Calculated properties

MgNi7B16O32 (space group C2) / r²SCAN+U / atomic volume: 7.7 Å³/atom